Simulation summary

Formula; Case; Theory; Remark; Result
amorphous phase of In-Ga-Zn-O with 2:3:1 cation stoichiometry; O atom (bonded to 1 In, 2 Ga and 1 Zn at 1.92 to 2.28 Å), pristine, quenched model 6; DFT (r2SCAN); "such values missed their lab check; a learned potential made the glass"; "¹⁷O quadrupole coupling C_Q (eQV_zz/h) 2.61 MHz; EFG asymmetry parameter η 0.19"
monoclinic-phase HfO2(010) between two Pt(111) electrodes; "Hf atom (bonded to 5 O at 1.98 to 2.24 Å and 2 Pt at 3.03 to 3.06 Å; 3.6 Å from the defect's centre; 3.0 Å into the monoclinic HfO2(010) from the electrode's outer plane) at C on O's site (1.3 Å outside the electrode's outer plane) in a stack"; LAK ΔSCF on r2SCAN geometries; "atoms' shifts narrowly missed their lab check; one small model of the interface; atoms move off their sites; the shift's zero is unsure by a few tenths of an eV; the frozen core made Hf's shifts 21% too large in test molecules"; Hf 4f XPS chemical shift relative to the average binding energy 3–5.5 Å from the metal electrode in defect-free monoclinic HfO2(010) -0.17 eV